| Formula | Space group | Case | Functional | Result | experiment |
|---|---|---|---|---|---|
| Ni4SiGe3 | Pm | at 1.5 GPa | GGA-PBEsol | unit-cell parameter a 5.236 Å; cell length b 3.431 Å; unit cell dimension c 5.653 Å; ρ_calc 7.861 g/cm³; average nearest-neighbour interatomic distance 2.305 Å; minimum first-shell distance around Ni 2.257 Å | - |
| Gd3Y2Zn2 | P6_3/mmc, no. 194 | - | PBE+U | unit-cell parameter a 9.533 Å; unit cell dimension c 9.896 Å | - |
| NbMo | Cmm2, no. 35 | -1% (001) biaxial strain | r²SCAN | unit-cell parameter a 3.182 Å; cell length b 4.537 Å; unit cell dimension c 13.75 Å; ρ_calc 9.477 g/cm³; average nearest-neighbour interatomic distance 2.744 Å; minimum first-shell distance around Mo 2.691 Å | - |
| PbSi2C2Sn | P3m1, no. 156 | +0.75% (0001) biaxial strain | rev-vdW-DF2 | unit-cell parameter a 3.179 Å; unit cell dimension c 11.72 Å; ρ_calc 6.575 g/cm³; average nearest-neighbour interatomic distance 2.129 Å; minimum first-shell distance around Pb 2.811 Å; longest Pb–X distance (X = first-shell neighbor) 3.179 Å | - |
| BiNbC2 | P63mc | at 0.5 GPa | PBE+D3(BJ) | unit-cell parameter a 3.450 Å; unit cell dimension c 14.09 Å; ρ_calc 7.451 g/cm³; average nearest-neighbour interatomic distance 2.115 Å; minimum first-shell distance around C 2.052 Å; longest C–X distance (X = first-shell neighbor) 2.299 Å | - |
| Ti4AlSi3 | Pm | -2.4% biaxial strain in the (010) plane | r²SCAN | unit-cell parameter a 4.940 Å; cell length b 3.723 Å; unit cell dimension c 6.442 Å; ρ_calc 4.243 g/cm³; average nearest-neighbour interatomic distance 2.485 Å; minimum first-shell distance around Si 2.411 Å | - |
| ordered Hg0.5Zn0.5S | R3m, no. 160 | - | GGA-PBE | unit-cell parameter a 4.027 Å; unit cell dimension c 40.05 Å; ρ_calc 5.846 g/cm³; average nearest-neighbour interatomic distance 2.433 Å | - |
| BaSrRuO4 | I4mm | -1% biaxial strain in the (001) plane | GGA-PBEsol | unit-cell parameter a 3.852 Å; unit cell dimension c 13.18 Å; ρ_calc 6.622 g/cm³; average nearest-neighbour interatomic distance 2.156 Å; minimum first-shell distance around Ru 1.927 Å; longest Ru–X distance (X = first-shell neighbor) 2.119 Å | - |
| Ge3Si3N8 | Imm2 | - | GGA-PBE | unit-cell parameter a 5.679 Å; cell length b 5.703 Å; unit cell dimension c 8.052 Å; ρ_calc 5.275 g/cm³; average nearest-neighbour interatomic distance 1.869 Å | - |
| ordered WSe1.25Te0.75 | Cm, no. 8 | -0.75% axial strain in the [001] direction | PBE+D3(BJ) | unit-cell parameter a 27.14 Å; cell length b 3.365 Å; unit cell dimension c 5.757 Å; ρ_calc 9.745 g/cm³; average nearest-neighbour interatomic distance 2.577 Å; minimum first-shell distance around Te 2.707 Å | - |
| Sr2CaMn3O9 | Fmm2, no. 42 | - | PBE+U | unit-cell parameter a 7.645 Å; cell length b 22.93 Å; unit cell dimension c 7.809 Å | - |
| rocksalt cadmium oxide | - | 4 GPa | r²SCAN | unit-cell parameter a 4.685 Å; ρ_calc 8.295 g/cm³; average nearest-neighbour interatomic distance 2.342 Å; minimum first-shell distance around Cd 2.342 Å; longest Cd–X distance (X = first-shell neighbor) 2.342 Å; (V − V0)/V0 -2.488 % | CdO (cubic, Fm-3m) at ambient pressure: a = 4.698 Å, density = 8150 kg/m³, or 8.15 g/cm³ (298 K) |